First-principles data

LDA run on PbAs2S4 in R-3m finished: lowest zone-center optical phonon frequency (negative if imaginary) = 51.46 cm-1
PBEsol run on La3Ru2Al3 in C2/m finished: lowest zone-center optical phonon frequency (negative if imaginary) = 16.49 cm-1
CHGNet 0.3.0 (machine-learned potential) run on Ca3Cr2O7 in I4/mmm (remark: not the ground state) finished: lowest zone-center optical phonon frequency (negative if imaginary) = -157.2 cm-1
PBEsol run on La4Al3 in R-3 finished: lowest zone-center optical phonon frequency (negative if imaginary) = -59.88 cm-1
PBEsol run on Zr3Fe2Cu in P4/mmm finished: lowest zone-center optical phonon frequency (negative if imaginary) = 56.80 cm-1
rVV10 run on C4H4N8O2 in P21/c finished: lowest zone-center optical phonon frequency (negative if imaginary) = 50.76 cm-1
SevenNet-0 (machine-learned potential) run on Sc3NbCo4 in P4/mmm finished: lowest zone-center optical phonon frequency (negative if imaginary) = 54.47 cm-1
SevenNet-l3i5 (machine-learned potential) run on Sc2Pt8Bi in P4/mmm finished: lowest zone-center optical phonon frequency (negative if imaginary) = 39.85 cm-1
PET-OMat-S (machine-learned potential) run on Hf2Fe2Ir2InGa in P-4m2 finished: lowest zone-center optical phonon frequency (negative if imaginary) = 64.81 cm-1
MACE-MPA-0 (machine-learned potential) run on CrInF6 in R-3 finished: lowest zone-center optical phonon frequency (negative if imaginary) = 104.6 cm-1
MACE-MPA-0 (machine-learned potential) run on PtAgNi2Al4 in Amm2 finished: lowest zone-center optical phonon frequency (negative if imaginary) = 65.26 cm-1